Calculations on Sn3Pb3C4Ge2 in P3m1 (pressurized to 1 GPa) with HSE06 yield a density of states within about 0.4 eV of the Fermi level of 0.135 states/eV per atom. Calculations on ZrW2MoSe3S5 in Pm (uniaxial strain ε = +0.5% along [100]) with HSE06+D3(BJ) (remark: doubtful: the average over energy may be far from the value at the Fermi level itself, and can even change the other way) yield a density of states within about 0.4 eV of the Fermi level of 0.155 states/eV per atom. With HSEsol, we obtain for Ag8In3Au in R3m (remark: doubtful: the k-mesh, or the interpolation on it, may be too coarse) a density of states within about 0.4 eV of the Fermi level of 0.312 states/eV per atom. Calculations on Fe3Al2Si4 in Cmcm with HISS yield a density of states within about 0.4 eV of the Fermi level of 0.115 states/eV per atom. With PBEsol, we obtain for CaMg5ZnCu in C2 a density of states within about 0.4 eV of the Fermi level of 0.461 states/eV per atom. With r2SCAN, we obtain for MgHfPtZn in P-42m a density of states within about 0.4 eV of the Fermi level of 0.361 states/eV per atom. Calculations on Hf7SiC2N2 in Pmm2 with HSE06 yield a density of states within about 0.4 eV of the Fermi level of 0.337 states/eV per atom. Calculations on Ba3La6CoRu2 in P-31m with vdW-DF-cx yield a density of states within about 0.4 eV of the Fermi level of 0.976 states/eV per atom.